Calculated properties

rev-vdW-DF2 gives the band of the Hf-N stretch of N bonded to two C and Hf (mixed with the rock of CH3 bonded to C; the higher in wavenumber of 2 such; one mode per cell) at the reacting site before the step O-H* + (O)2Hf(NEtMe)2* → (O)3Hf(NEtMe)* + HNEtMe (earlier: Hf(NEtMe)4 binds at O-H and loses NEtMe as HNEtMe, then the grafted group loses NEtMe as HNEtMe to another O-H) on a-SiO2 surface at a coverage of 4.1 OH/nm² (supercell cross-section 1.5 nm²) (remark: such values missed their lab check in r2SCAN+rVV10; one small patch, and a learned potential made the glass) a harmonic wavenumber of 565 cm-1.
HSE06 + one-dimensional multiphonon theory predicts that the magnesium–hydrogen complex (Mg_Si–H_i) in β-trisilicon tetranitride (P63/m, #176) (total magnetization (μB): 1 for q = 0, 0 for q = -1, metastable minimum for q = -1) (remark: from an extrapolated curve; near or past the s-wave limit, so it only shows fast capture; such values missed their lab check badly, and real capture can be far faster) has a direct multiphonon capture cross-section at 300 K (hole capture at charge -1) of 1.5e-13 cm², a direct multiphonon capture cross-section at 150 K (hole capture at charge -1) of 2.9e-13 cm², a direct multiphonon capture cross-section at 450 K (hole capture at charge -1) of 9.5e-14 cm², a direct multiphonon capture coefficient at 300 K (hole capture at charge -1) of 1.7e-06 cm³/s and an activation energy of the capture cross-section near 300 K (hole capture at charge -1) of -0.03 eV.
HSE gives the aluminum–fluorine complex (Al_Hf–F_O) in hafnium zirconate (Pc, #7) (polar orthorhombic phase, Hf and Zr in alternate (001) planes, charge -1, spin 1/2, on the O site with 2 Hf and 1 Zr at a mean 2.11 Å, about C1 symmetry, nucleus: Zr with 7 O at 2.07 to 2.26 Å, 3.52 Å from the atom with the most spin) (remark: hardly checked against measurements for such a metal; much of the isotropic part may be the PAW potential's error; the isotropic part is numerically unsure by about 3 MHz; the orbital term is left out, and may be large; the isotropic part lacks core polarization) a principal ⁹¹Zr hyperfine value (smallest in size) of -14.9 MHz, a principal ⁹¹Zr hyperfine value (middle in size) of -18.0 MHz and a principal ⁹¹Zr hyperfine value (largest in size) of -19.1 MHz.
LAK on r²SCAN geometries gives an O atom (bonded to 3 Ga; 3.50 Å from the defect) at interstitial H (charge +1; as a hydroxyl; nearest metals In at 2.4 Å, In at 2.4 Å, In at 3.0 Å, Ga at 3.1 Å and Ga at 3.1 Å) in amorphous InGaO_x (In/Ga = 2/1) (remark: such values missed their lab check; a learned potential made the glass) a quadrupole coupling C_Q of ¹⁷O of 6.61 MHz.
HSE predicts that the aluminum–sulfur complex (Al_C–S_C) in cubic diamond (carbon) (charge 0, spin 1/2, about Cs symmetry, nucleus: C with 4 C at 1.51 to 1.58 Å, 2.43 Å from the atom with the most spin, mean of 2 alike) has an isotropic ¹³C hyperfine coupling a of 25.0 MHz, an axial ¹³C hyperfine coupling b (A∥ = a + 2b) of -0.80 MHz, a net spin on the atom (in its Voronoi cell) of 0.011 electrons and a net s spin on the atom (in its PAW sphere) of 0.003 electrons.
transition-state theory on r²SCAN+rVV10 gives the reaction CH3* + H* → CH4(g) (recombinative desorption) at two bonded surface atoms (Ga-CH3 and As-H) on +1.5% in-plane-strained GaAs(110) with no spectator adsorbates (periodic surface cell, 1.39 nm²) (remark: this method missed its lab check on barriers; a higher saddle may lie on the way) a log10 of the rate constant of crossing the barrier in s⁻¹ (400 °C) of 1.8, a log10 of the rate constant of crossing the barrier in s⁻¹ (550 °C) of 3.8 and a log10 of the rate constant of crossing the barrier in s⁻¹ (700 °C) of 5.3.
LAK on r²SCAN geometries predicts that Ge (Fd-3m) substitutionally doped with 1.4×10²¹ cm⁻³ Zn (3.12 at.%) (periodically repeated neutral dopants, lattice constants fixed at the undoped r2SCAN values, no SOC, L-point conduction band edge) (remark: the same calculation in HSE06 missed its lab check) has a calculated change in the band gap on doping (between the host-like band edges) of -0.183 eV.
RPBE//r²SCAN+rVV10 predicts that the etch step (*Si)SiCl3 + *Ge-Cl → *Si-*Ge + SiCl4(g), where the two that stay were already bonded before the step (SiCl4 leaving, with a neighbour's Cl; once the site has reacted with 2 Cl2) on Si0.5Ge0.5(100)-(2×1), with one Cl on each dimer atom (at the Si that starts bonded to Cl at 2.05, Cl at 2.05, Cl at 2.06 and Si at 2.46 Å, whose 2.46 Å bond breaks, 1.22 nm² cell) (remark: r2SCAN+rVV10 missed its lab check on desorption; includes the strain of a crowded layer; may include the relief of strain in an etched pit; one random arrangement of the alloy) has a reaction energy (to the separated products) of -3.08 eV.
ωB97M-V/C-PCM//B3LYP-D4 gives the breaking of the Si–N bond by two molecules of aqueous HF in a Si(NH2)2(OH)-NH2 cluster representing silicon nitride (extra explicit H2O: 3, etchant: 1 mol/L, preassociated, mechanism: associative, path: alternative to lowest found) (remark: this method missed its lab check; ωB97M-V's Si-N barriers are far below those from measured etch rates) a Gibbs energy barrier at 25 °C (largest rise from the reactants or any minimum reached first) of 50.0 kJ/mol.
r²SCAN-D4//ωB97X-D3(BJ) predicts that the gas-phase dissociative ionization e⁻ + Cu(acac)(PMe3) → Cu(PMe3)⁺ + acac + 2 e⁻ (acac: acetylacetonato) (remark: not checked against measurements) has a thermochemical threshold energy at 0 K of 9.71 eV.
LAK on r²SCAN geometries predicts that a Ga atom (neighbours O at 1.86, 1.86 and 1.88 Å; nearest metal Ga at 2.82 Å; 1.63 Å from the defect) with the most spin in its sphere at an O vacancy with one H 2.3 Å away (charge 0; as H on metal; the missing O was bonded to 2 Ga and 1 Zn; the metals nearest to the vacant site are Ga at 1.6 Å, Zn at 2.6 Å, Ga at 2.9 Å, Zn at 3.4 Å and Ga at 3.4 Å) in amorphous 2:3:1 indium-gallium-zinc oxide (remark: a learned potential made the glass; this form is never the stable one in HSE06) has a net s spin on the atom (in its PAW sphere) of 0.177 electrons, a net p spin on the atom (in its PAW sphere) of 0.131 electrons and a net d spin on the atom (in its PAW sphere) of -0.003 electrons.
GGA-PBEsol predicts that Si+Ti co-substituted ZrO2 with the tetragonal P42/nmc structure (cation-site fractions: 6.25% Si, 6.25% Ti) (zero pressure, one Zr28Si2Ti2O64 SQS) (remark: the same calculation in r2SCAN+rVV10 missed its lab check; the monoclinic phase is strongly distorted) has an energy relative to the monoclinic phase of 7.0 meV per formula unit.
r²SCAN gives N on O's site next to Zr on La's site in hexagonal La2O3 (P-3m1) (charge 0, on the O site with 4 La at 2.37 to 2.45 Å, atom: Zr with 1 N at 1.97 Å and 3 O at 2.05 Å, part of the defect) a Bader charge of Zr (ground state) of 2.35 e.
RPBE//rev-vdW-DF2 predicts that the reaction Al(CH3)3Cl* + ZrCpCl2* → Zr(CH3)CpCl2* + Al(CH3)2Cl* on Al-terminated D023-ZrAl3(110) has an activation barrier from the separately adsorbed reactants of 1.41 eV.
HSE06 on r²SCAN geometries predicts that an H on metal at an O vacancy holding one H (charge +1) in amorphous InZnO_x (In/Zn = 5/1) (remark: such values missed their lab check, which had only other elements; a learned potential made the glass; some sites include a lasting rearrangement of the glass) has a size of the quadrupole coupling C_Q of ²H (mean over the 4 sites where it's bonded to 1 In and 1 Zn) of 0.060 MHz.
ωB97M-V/SMD//B3LYP-D4 with no outer waters predicts that the aqueous [Sn(C6H5O7)(OH)3]²⁻ ion (octahedral, singlet, ligand bound by 1 alcohol O and 2 carboxyl O, protonated at carboxyl O; ligand, in any protonation state: citrate) has a HOMO energy of -9.641 eV, a LUMO energy (may be a diffuse state) of 0.575 eV, a continuum solvation energy of -750.6 kJ/mol and a dipole moment (about the center of mass) of 7.79 D.
r²SCAN-D4/SMD//B3LYP-D4 gives bond-breaking attack by aqueous HF, with H3O⁺ present, on the Zr–O bond of the Zr-silicate model cluster Zr(OSiH3)2(OH)–OSiH3 (3 further explicit waters, etchant at 1 mol/L, its parts already together, a second alternative to the lowest path found, a path on which the metal first binds the new group) (remark: this method missed its lab check; the vibrations don't confirm a saddle; the metal has fewer neighbors than in many solids, so may react far more easily than its film; the metal may hold too few waters; ωB97M-V's barriers on metals are below measured ones; forms with a further bridge, which can be much lower, were left out) a Gibbs energy barrier at 25 °C (largest rise from the reactants or any minimum reached first) of 45.2 kJ/mol.
DD-r²SCAN gives Ti on B's site in BN (F-43m) (net spin 0 μB at charge +1 and 1 μB at charge 0) a mass-weighted displacement ΔQ between the charge states (+1/0) of 0.52 amu^½ Å and a largest displacement of an atom between the charge states (+1/0) of 0.05 Å.
rev-vdW-DF2 predicts that the reaction Si2Cl6* → 2 SiCl3* on Si-terminated NiSi2(111) precovered with 15.6 Si per nm² (cell cross-section 1.15 nm^2) (remark: this method missed its lab check on clean surfaces' barriers; a lower path, on which other bonds change too, may exist; only an estimate, as no saddle converged; the clean surface's value is doubtful; further bonds break past the saddle; it binds differently on the clean surface) has an energy of the transition state less that on the clean surface, both relative to the gas of 1.17 eV.
rev-vdW-DF2 predicts that a WSSe homobilayer stacked AbA AbA, atomic sequence Se-W-S-S-W-Se from the bottom (out-of-plane pressure of 1 GPa, stacking labeled bottom to top, anions in uppercase) (remark: not checked against measurements; sensitive to the choice of valence shells) has an energy (enthalpy) relative to AbA BcB stacking of 109.48 meV per unit cell and an interlayer spacing between the facing atomic planes of 3.494 Å.
RPBE on r²SCAN+rVV10 geometries gives (001)-oriented polar orthorhombic Hf0.5Zr0.5O2 (space group Pca2_1) between short-circuited (110)-oriented tungsten electrodes (8-cation-layer film, cation-ordered, strained bcc W electrodes matching the film, abrupt single domain, cubic fluorite taken as zero polarization, Ti in place of W in the top electrode's first plane) (remark: not checked against measurements; a band edge is near the Fermi level in r2SCAN+rVV10, so carriers may spill into the film; electrons in the film probably pin an interface's barrier; such voltages were far off in lab checks, mostly with the wrong sign) a built-in voltage (top electron barrier minus bottom, at zero displacement field) of -0.91 V.
LAK on r²SCAN geometries predicts that an O atom (bonded to 1 In and 2 Ga; 3.66 Å from the defect) at an O vacancy (charge 0; the missing O was bonded to 4 In; nearest metals In at 1.8 Å, In at 2.0 Å, In at 2.4 Å, In at 2.6 Å and In at 3.3 Å) in amorphous In-Ga oxide (In:Ga = 3:1) (remark: such values missed their lab check; a learned potential made the glass; it may ionize in a larger cell) has a quadrupole coupling C_Q of ¹⁷O of 2.72 MHz.
RPBE//rev-vdW-DF2 predicts that Rh(acac)(CO)2* → Rh(CO)2* + acac* on Rh(211) with 7.9 O per nm² preadsorbed (1.78 nm² cell, acac: acetylacetonate) (remark: the surface itself rearranges; DFT didn't follow the whole path; it binds differently on the clean surface) has an energy of the transition state less that on the clean surface, both relative to the gas of 2.94 eV.
LAK on r²SCAN geometries predicts that an H atom (of a hydroxyl; nearest O at 0.997 and 1.74 Å; its O has Zn at 2.01 Å (which has 4 O), Zn at 2.05 Å (4 O), In at 2.42 Å (5 O)) at an O vacancy holding two H (charge +2; as one H on metal and a hydroxyl; the missing O was bonded to 2 In and 2 Zn; nearest metals In at 2.1 Å, In at 2.2 Å, Zn at 2.6 Å, Zn at 3.1 Å and Zn at 3.2 Å) in amorphous 2:1:3 indium-gallium-zinc oxide (remark: such values missed their lab check, which had only other elements; a learned potential made the glass) has a quadrupole coupling C_Q of ²H of 0.200 MHz and a field-gradient asymmetry η of 0.02.